First-principles data

## SeS2 in P1
r²SCAN+rVV10 results
volume: 28 Å³ per atom

## CuMnCl5 (copper manganese chloride) in C2/c
r²SCAN+U+rVV10 results
site moments (Cu): -0.58 μB
site moments (Mn): 3.82 μB

## C10H16N2S2 in C2/c
r²SCAN+rVV10 results
gap slope with pressure: -25.2 meV/GPa
theoretical gap slope with log volume: 0.35 eV
theoretical least direct gap slope with log volume: 0.53 eV
hydrostatic bulk modulus: 13.8 GPa

## Ir2La2Si2C in C2/m
DFT-r2SCAN results
electrons per atom (filled shells, La 5d): 2.2
band centre from the Fermi level (filled shells, La 5d): -2.90 eV
electrons per atom (filled shells, La 4f): 0.2
band centre from the Fermi level (filled shells, La 4f): -1.94 eV
electrons per atom (filled shells, Ir 5d): 7.7
band centre from the Fermi level (filled shells, Ir 5d): -4.09 eV

## intermetallic SrScIn2 in P4/mmm
DFT-r2SCAN results
states at the Fermi level: 0.58 per eV per atom

## intermetallic Hf5Ru6Sn in Immm
DFT-r2SCAN results
nearest neighbours (Hf–Ru): 2.77 Å
nearest neighbours (Ru–Sn): 2.81 Å

## CrAg3Br2F6 in P-1
r²SCAN+U results
mean Bader basin volume (Ag): 18.2 Å³
mean Bader basin volume (Cr): 6.6 Å³
mean Bader basin volume (Br): 27.7 Å³
mean Bader basin volume (F): 13.9 Å³

## C12H24Br2FeN24O6 in P-1
r²SCAN+rVV10 results
mean electron mass: 15.00 electron masses